Computed values

[r2SCAN+rVV10 with HSE06 band edges] zinc-blende BN(110)/monoclinic La2SiO5(100) heterojunction: valence band discontinuity ΔE_v (positive if higher in BN) = 0.94 eV, conduction band discontinuity ΔE_c (positive if higher in BN) = 0.49 eV
[r2SCAN+rVV10 with HSE06 band edges] P-3m1 Er2O2Se(01-11) on P-4m2 Ga2AsP(100) [zincblende (110)] (remark: 4f levels left out): valence band discontinuity ΔE_v (positive if higher in Er2O2Se) = -1.10 eV, conduction band discontinuity ΔE_c (positive if higher in Er2O2Se) = 0.11 eV
[r2SCAN+rVV10 with HSE06 band edges] tetragonal CuAlS2(101)/tetragonal Zr3GeO8(103) heterojunction: valence band discontinuity ΔE_v (positive if higher in CuAlS2) = 2.41 eV, conduction band discontinuity ΔE_c (positive if higher in CuAlS2) = -0.17 eV
[r2SCAN+rVV10 with HSE06 band edges] matlockite-type BaHCl(001)/cubic In2O3(100) heterojunction: valence band discontinuity ΔE_v (positive if higher in BaHCl) = 1.33 eV, conduction band discontinuity ΔE_c (positive if higher in BaHCl) = 3.16 eV
[r2SCAN+rVV10 with HSE06 band edges] cubic AlAs(110)/h-YInO3(11-20) heterojunction: valence band discontinuity ΔE_v (positive if higher in AlAs) = 2.28 eV, conduction band discontinuity ΔE_c (positive if higher in AlAs) = 0.69 eV
[r2SCAN+rVV10 with HSE06 band edges] monoclinic Bi2In4S9(001)/orthorhombic V2MoO8(010) heterojunction: valence band discontinuity ΔE_v (positive if higher in Bi2In4S9) = 1.15 eV, conduction band discontinuity ΔE_c (positive if higher in Bi2In4S9) = 1.51 eV
[r2SCAN+rVV10 with dielectric-dependent hybrid r2SCAN band edges] chalcopyrite CuInTe2(001)/cubic InAs(100) heterojunction, fit 2 (remark: not checked against measurements): valence band discontinuity ΔE_v (positive if higher in CuInTe2) = 0.59 eV, conduction band discontinuity ΔE_c (positive if higher in CuInTe2) = 1.08 eV
[r2SCAN+rVV10 with HSE06 band edges] hexagonal WSe2(0001)/B1 MgO(100) heterojunction: valence band discontinuity ΔE_v (positive if higher in WSe2) = 0.94 eV, conduction band discontinuity ΔE_c (positive if higher in WSe2) = -4.33 eV
[r2SCAN+rVV10 with HSE06 band edges] rhombohedral ZnPtF6(01-12)/loellingite FeAs2(010) heterojunction: valence band discontinuity ΔE_v (positive if higher in ZnPtF6) = -2.57 eV, conduction band discontinuity ΔE_c (positive if higher in ZnPtF6) = 0.37 eV
[r2SCAN+rVV10 with HSE06 band edges] P4mm PbTiO3(100) on Pa-3 PtP2(100): valence band discontinuity ΔE_v (positive if higher in PbTiO3) = -1.82 eV, conduction band discontinuity ΔE_c (positive if higher in PbTiO3) = -0.72 eV
[r2SCAN+rVV10 with HSE06 band edges] tetragonal Sr2ZnN2(001)/cubic CdSe(100) heterojunction: valence band discontinuity ΔE_v (positive if higher in Sr2ZnN2) = 1.09 eV, conduction band discontinuity ΔE_c (positive if higher in Sr2ZnN2) = 1.32 eV
[DFT-HSE06] P-4m2 AlGaAs2(100) [zincblende (110)] on I-42d CuAlSe2(110) (remark: not checked against measurements): valence band discontinuity ΔE_v (positive if higher in AlGaAs2) = 0.53 eV, conduction band discontinuity ΔE_c (positive if higher in AlGaAs2) = -0.01 eV
[r2SCAN+rVV10 with HSE06 band edges] cubic ZnFe2O4(100)/cubic GeTe(100) heterojunction: valence band discontinuity ΔE_v (positive if higher in ZnFe2O4) = -2.07 eV, conduction band discontinuity ΔE_c (positive if higher in ZnFe2O4) = 0.53 eV
[r2SCAN+rVV10 with HSE06 band edges] rhombohedral CdCN2(11-20)/orthorhombic CaNb2O4(010) heterojunction: valence band discontinuity ΔE_v (positive if higher in CdCN2) = -2.08 eV, conduction band discontinuity ΔE_c (positive if higher in CdCN2) = -0.58 eV
[r2SCAN+rVV10 with HSE06 band edges] trigonal CaCd2Sb2(0001)/InSe(0001) [P63/mmc] heterojunction: valence band discontinuity ΔE_v (positive if higher in CaCd2Sb2) = 1.61 eV, conduction band discontinuity ΔE_c (positive if higher in CaCd2Sb2) = 1.07 eV
[r2SCAN+rVV10 with HSE06 band edges] tetragonal ZnGeP2(100)/orthorhombic CdP2(100) heterojunction: valence band discontinuity ΔE_v (positive if higher in ZnGeP2) = 0.23 eV, conduction band discontinuity ΔE_c (positive if higher in ZnGeP2) = -0.02 eV
[r2SCAN+rVV10 with HSE06 band edges] tetragonal Ag2BaGeS4(110)/cubic Ar(110) heterojunction: valence band discontinuity ΔE_v (positive if higher in Ag2BaGeS4) = 6.42 eV, conduction band discontinuity ΔE_c (positive if higher in Ag2BaGeS4) = -2.36 eV
[r2SCAN+rVV10 with HSE06 band edges] R-3m Ba3V2O8(01-12) on Pbca PdS2(001): valence band discontinuity ΔE_v (positive if higher in Ba3V2O8) = -1.81 eV, conduction band discontinuity ΔE_c (positive if higher in Ba3V2O8) = 2.63 eV
[r2SCAN+rVV10 with HSE06 band edges] cubic PbS(111)/low-pressure Mg3BN3(10-10) heterojunction: valence band discontinuity ΔE_v (positive if higher in PbS) = 0.74 eV
[r2SCAN+rVV10 with HSE06 band edges] orthorhombic Al2TiO5(011)/cubic PbSe(111) heterojunction: valence band discontinuity ΔE_v (positive if higher in Al2TiO5) = -3.51 eV
[r2SCAN+rVV10] tetragonal MgSiAs2(101)/tetragonal CdGeAs2(101) heterojunction, fit 2 (remark: not checked against measurements): valence band discontinuity ΔE_v (positive if higher in MgSiAs2) = -0.61 eV, conduction band discontinuity ΔE_c (positive if higher in MgSiAs2) = 0.72 eV
[DFT-HSE06] chalcopyrite CuAlTe2(110)/tetragonal CuGaTe2(110) heterojunction, fit 3 (remark: this method missed its lab check): valence band discontinuity ΔE_v (positive if higher in CuAlTe2) = -0.25 eV, conduction band discontinuity ΔE_c (positive if higher in CuAlTe2) = 0.65 eV
[r2SCAN+rVV10 with HSE06 band edges] I41/a CaMoO4(112) on P41212 TeO2(110): valence band discontinuity ΔE_v (positive if higher in CaMoO4) = -1.48 eV, conduction band discontinuity ΔE_c (positive if higher in CaMoO4) = -0.79 eV
[r2SCAN+rVV10 with HSE06 band edges] cubic LaAlO3(110)/cubic GaSb(110) heterojunction: valence band discontinuity ΔE_v (positive if higher in LaAlO3) = -3.71 eV, conduction band discontinuity ΔE_c (positive if higher in LaAlO3) = 0.54 eV